Ag5AuF6 (C2/m), n-type conduction; r²SCAN + spin-orbit coupling (remark: The undoped crystal's own electrons and holes change the coefficient by 10 μV/K or more up to 10¹⁸ per cm³ at 600 K and up to 10¹⁹ at 900 K, and the second set's often at heavier doping and lower temperature too. Those values hang on the gap, and on giving electrons and holes the same relaxation time. r2SCAN usually makes a gap too narrow. HSE06 gives these bands a gap of 1.76 eV); Seebeck coefficient at 600 K and a carrier concentration of 1e+18 cm⁻³ -557 μV K⁻¹; Seebeck coefficient at 600 K and a carrier concentration of 1e+19 cm⁻³ -423 μV K⁻¹; Seebeck coefficient at 600 K and a carrier concentration of 1e+20 cm⁻³ -229 μV K⁻¹; Seebeck coefficient at 600 K and a carrier concentration of 1e+21 cm⁻³ -68 μV K⁻¹
Ba2YGaTe5 (Cmc21), holes; HSE06 + spin-orbit coupling; Seebeck coefficient at 600 K and a carrier concentration of 1e+18 cm⁻³ 538 μV K⁻¹; Seebeck coefficient at 600 K and a carrier concentration of 1e+19 cm⁻³ 344 μV K⁻¹; Seebeck coefficient at 600 K and a carrier concentration of 1e+20 cm⁻³ 171 μV K⁻¹; Seebeck coefficient at 600 K and a carrier concentration of 1e+21 cm⁻³ 43 μV K⁻¹
CuBe2GaTe4 (I-42m), holes; r²SCAN + spin-orbit coupling (remark: The undoped crystal's own electrons and holes change the coefficient by 10 μV/K or more up to 10¹⁸ per cm³ at 900 K, and the second set's often at heavier doping and lower temperature too. Those values hang on the gap, and on giving electrons and holes the same relaxation time. r2SCAN usually makes a gap too narrow. HSE06 gives these bands a gap of 1.37 eV); Seebeck coefficient at 600 K and a carrier concentration of 1e+18 cm⁻³ 519 μV K⁻¹; Seebeck coefficient at 600 K and a carrier concentration of 1e+19 cm⁻³ 329 μV K⁻¹; Seebeck coefficient at 600 K and a carrier concentration of 1e+20 cm⁻³ 172 μV K⁻¹; Seebeck coefficient at 600 K and a carrier concentration of 1e+21 cm⁻³ 68 μV K⁻¹
TmAgSi (P-62m), n-type conduction; HSE06; Seebeck coefficient at 600 K and a carrier concentration of 1e+18 cm⁻³ -17 μV K⁻¹; Seebeck coefficient at 600 K and a carrier concentration of 1e+19 cm⁻³ -18 μV K⁻¹; Seebeck coefficient at 600 K and a carrier concentration of 1e+20 cm⁻³ -22 μV K⁻¹; Seebeck coefficient at 600 K and a carrier concentration of 1e+21 cm⁻³ -30 μV K⁻¹